## AlAuHf (P63/mmc)
SevenNet-l3i5 (machine-learned potential) results
Hill shear modulus: 40.62 GPa
Hill-averaged Young's modulus: 111.6 GPa
elastic modulus C11: 221.5 GPa
elastic modulus C12: 146.7 GPa
elastic modulus C13: 116.5 GPa
elastic modulus C33: 162.8 GPa

## BGaP2 (P-4m2)
PET-OMAD-S (machine-learned potential) results
Hill shear modulus: 70.87 GPa
Hill-averaged Young's modulus: 176.3 GPa
elastic modulus C11: 218.3 GPa
elastic modulus C12: 46.18 GPa
elastic modulus C13: 74.80 GPa
elastic modulus C33: 205.5 GPa

## IrInO4 (I41md)
SevenNet-l3i5 (machine-learned potential) results
Hill shear modulus: 54.26 GPa
Hill-averaged Young's modulus: 148.7 GPa
elastic modulus C11: 338.3 GPa
elastic modulus C12: 53.63 GPa
elastic modulus C13: 151.5 GPa
elastic modulus C33: 348.9 GPa

## BaAl3Si (I4mm)
PET-MAD-S 1.6 (machine-learned potential) results
Hill shear modulus: 37.89 GPa
Hill-averaged Young's modulus: 93.94 GPa
elastic modulus C11: 94.72 GPa
elastic modulus C12: 38.96 GPa
elastic modulus C13: 43.63 GPa
elastic modulus C33: 99.85 GPa

## Al2Lu5O2Y (I4/mmm)
MACE-MPA-0 (machine-learned potential) results
Hill shear modulus: 52.57 GPa
Hill-averaged Young's modulus: 130.1 GPa
maximum phonon frequency at Γ (simulation cell): 325.4 cm⁻¹
formation energy referenced to the Pm-3m phases of Y3AlO and Lu3AlO: 1.182 meV/atom
Hill-averaged Poisson ratio: 0.237
polycrystalline longitudinal elastic wave velocity vl: 4.237 km/s

## Cd2Hg2SSe2Te (Pm)
Stillinger-Weber (force field) results
Hill shear modulus: 23.68 GPa
Hill-averaged Young's modulus: 61.61 GPa
maximum phonon frequency at Γ (simulation cell): 342.7 cm⁻¹
formation energy referenced to the Pm phases of Cd2Hg2Se3Te and Cd2Hg2S3Te: 6.639 meV/atom
Hill-averaged Poisson ratio: 0.301
polycrystalline longitudinal elastic wave velocity vl: 3.477 km/s

## Al2PAsO8 (Cmmm)
SevenNet-l3i5 (machine-learned potential) results
Hill shear modulus: 141.1 GPa
Hill-averaged Young's modulus: 347.9 GPa
Hill-averaged Poisson ratio: 0.233
polycrystalline longitudinal elastic wave velocity vl: 9.457 km/s
transverse elastic wave velocity in the polycrystal: 5.580 km/s
Debye temperature from elastic constants: 891.9 K

## CdS3Te2Zn4 (R3m)
Stillinger-Weber (force field) results
Hill shear modulus: 35.94 GPa
Hill-averaged Young's modulus: 95.22 GPa
elastic modulus C11: 161.3 GPa
elastic modulus C12: 76.51 GPa
elastic modulus C13: 56.71 GPa
elastic modulus C33: 124.9 GPa